Calculated properties

Calculations on a C–Ti defect pair (C_O–Ti_Zr) in monoclinic ZrO₂ (P2₁/c) (charge -1, spin 1/2, on the O site with 4 Zr at a mean 2.21 Å, about C1 symmetry, nucleus: Zr with 6 O at 2.04 to 2.30 Å and 1 C at 2.35 Å, 2.35 Å from the atom with the most spin) with HSE (remark: not checked against measurements; this charge is never the stable one) yield a quadrupolar coupling constant of ⁹¹Zr of -22.6 MHz and a η_EFG of 0.52.